Q: What does r2SCAN meta-GGA give for an interstitial As atom in orthorhombic Ta$_{3}$N$_{5}$?
A: The shortest As–N bond length, q = +3 is 1.90 Å, the shortest As–N bond length, q = +1 is 2.01 Å and the shortest As–N bond length, q = -1 is 2.04 Å.